Computed values

cubic Ba₂HfMnO₆ in Fm3̄m was studied in hybrid DFT (HSE06), where its theoretical direct band gap equals 3.52 eV and its theoretical band-gap energy (incl. SOC) equals 3.49 eV. Within DFT (r2SCAN), Ti2Fe2Rh2GaAl in P-4m2 is found to have a theoretical direct band gap of 0.23 eV. pyrochlore F₆Hg₂Ni₂O was studied in hybrid DFT (HSE06), where its theoretical direct band gap equals 2.10 eV and its theoretical band-gap energy (incl. SOC) equals 2.00 eV. tetragonal K₅NaO₂Se in P4/mmm was studied in hybrid DFT (HSE06), where its theoretical direct band gap equals 1.99 eV and its theoretical band-gap energy (incl. SOC) equals 1.97 eV. monoclinic Cu₂K₂Se₄Th in C2/m was studied in hybrid DFT (HSE06), where its theoretical direct band gap equals 1.55 eV, its theoretical band-gap energy (incl. SOC) equals 1.54 eV and its theoretical minimum direct band gap with spin-orbit coupling equals 1.54 eV. orthorhombic CsGeS₄Sm in P2₁2₁2₁ was studied in hybrid DFT (HSE06) (remark: 4f levels left out), where its theoretical direct band gap equals 3.58 eV. trigonal O₈RbS₂Sn in P3̄ was studied in hybrid DFT (HSE06), where its theoretical direct band gap equals 4.16 eV and its theoretical band-gap energy (incl. SOC) equals 1.21 eV. Within hybrid DFT (HSE06), triclinic C₁₀H₁₇Cl₃CuN₄O in P1̄ is found to have a theoretical direct band gap of 3.21 eV.